First-principles data

Calculations on Au2GaNi (I4/mmm) with SevenNet-l3i5 (machine-learned potential) (remark: doubtful: it relaxed to a cell whose proportions differ from the given one's by over 8%) yield a bulk elastic modulus of 134 GPa.
With r²SCAN+D3(BJ), we obtain for AsBr2MoPW (P3m1) (1 + 1 superlattice) a cell volume per atom of 19.8 Å^3/atom.
Calculations on PdPtSi (P4/mmm) (2 + 2 superlattice) with PBEsol+DMFT yield a largest screened d-shell local moment in the paramagnetic phase of 0.011 Bohr magnetons, a maximum equal-time d-shell moment of 0.740 Bohr magnetons and a quasiparticle mass renormalization of 1.012.
Calculations on CoIrZr4 (I422) with PET-OMat-S (machine-learned potential) yield a Voigt–Reuss–Hill shear modulus of 22.06 GPa, an isotropic Young's modulus in the Voigt–Reuss–Hill (VRH) scheme of 62.68 GPa, a second-order elastic constant C11 of 166.4 GPa, a second-order elastic constant C12 of 140.4 GPa, a second-order elastic constant C13 of 100.1 GPa and a second-order elastic constant C33 of 173.7 GPa.
With HSE, we obtain for Pd2AgGa (P4/mmm) a D(E) averaged from about 0.4 eV below to about 0.4 eV above E_F of 0.243 states/eV per atom.
With GGA-PBEsol, we obtain for PbS2 (Pnnm) a median energy of optical transitions of 3.274 eV.
With AM05, we obtain for CoIr2Si2 (P-3m1) a cell volume per atom of 13.0 Å^3/atom.
Calculations on VCuIn (P4/nmm) with PBEsol+DMFT yield a theoretical band-gap energy of 0.00 eV.
Calculations on ordered Mo0.5W0.5Co4Pt (Pmn2_1) (2 + 2 superlattice) with GGA-PBEsol yield a cell volume per atom of 11.6 Å^3/atom.
With HSE06+D3, we obtain for a sheet of VSe2H (two layers, turned 180°, Se over Se) an EA of 4.05 eV.
Calculations on NaLaNiCuAs2 (P3m1) (1 + 1 superlattice) with GGA-PBEsol yield a transverse acoustic velocity v_T in polycrystalline form of 2.334 km s⁻¹ and a θ_D from elastic constants of 285.1 K.
With mBJ, we obtain for Rb6Se5Te (P31m) an E_onset (α = 10 μm⁻¹) of 3.596 eV, a 589 nm reflectivity of 9.434 %, a refractive index n (λ = 589 nm) of 1.887, an imaginary refractive index (589 nm) of 0.004, a refractive index n (λ = 193 nm) of 2.379 and an imaginary refractive index (193 nm) of 0.648.
Calculations on L12 Rh3Ta with RPA@r²SCAN yield a formation energy per atom of -0.62 eV/atom.
Calculations on Au2Ga (I4/mmm) with HSE yield a formation energy per atom of -0.11 eV/atom.
Calculations on Mg2C3 (C2/m) with GGA-PBEsol yield an E_onset (α = 10 μm⁻¹) of 2.678 eV, a 589 nm reflectivity of 30.40 %, a refractive index n (λ = 589 nm) of 3.458, an imaginary refractive index (589 nm) of 0.000, a refractive index n (λ = 193 nm) of 1.621 and an imaginary refractive index (193 nm) of 0.975.
Calculations on ordered Sn0.5Ge0.5S2 (P222_1) (2 + 2 superlattice) with MACE-MPA-0 (machine-learned potential) yield a Voigt–Reuss–Hill shear modulus of 11.74 GPa, an isotropic Young's modulus in the Voigt–Reuss–Hill (VRH) scheme of 28.90 GPa, a Poisson's ratio (Voigt–Reuss–Hill average) of 0.231, a longitudinal sound speed in the polycrystalline material of 3.219 km s⁻¹, a transverse acoustic velocity v_T in polycrystalline form of 1.903 km s⁻¹ and a θ_D from elastic constants of 208.5 K.
Calculations on ordered Sc2In0.5Ga0.5S (P-6m2) (1 + 1 superlattice) with SevenNet-l3i5 (machine-learned potential) yield a Voigt–Reuss–Hill shear modulus of 35.49 GPa, an isotropic Young's modulus in the Voigt–Reuss–Hill (VRH) scheme of 94.09 GPa, a largest normal-mode wavenumber at the simulation cell's Brillouin-zone center of 365.6 cm^-1, a Poisson's ratio (Voigt–Reuss–Hill average) of 0.326, a longitudinal sound speed in the polycrystalline material of 5.573 km s⁻¹ and a transverse acoustic velocity v_T in polycrystalline form of 2.835 km s⁻¹.
Calculations on Ti2MgZnGa2 (P-6m2) (1 + 1 superlattice) with r²SCAN yield a θ_D from elastic constants of 472.4 K.
With EAM (force field), we obtain for Co2MgNi2Zr (Imm2) (1 + 1 superlattice) a cell volume per atom of 14.0 Å^3/atom.
Calculations on FeMnNi4Si2 (P4/mmm) with r²SCAN yield a theoretical band-gap energy of 0.00 eV.
With HSE, we obtain for Ge2LuMn2Ru2ScSi2 (P2) (2 + 2 superlattice) (remark: doubtful: it includes the strain energy of another functional's geometry) a formation energy per atom of -0.65 eV/atom.
Calculations on TiHfCN (C2/m) with HSE yield a D(E) averaged from about 0.4 eV below to about 0.4 eV above E_F of 0.243 states/eV per atom.
Calculations on IrSnPb (P4/nmm) (1 + 1 superlattice) with rSCAN yield a formation energy per atom of -0.15 eV/atom.
With GGA-PBEsol, we obtain for Al4NiPt (P4/mmm) (1 + 1 superlattice) a formation energy per atom of -0.65 eV/atom.